Computed values

We ran DFT-PBEsol on L12 Al3Sc and found that its V/N is 17 Å³ per atom.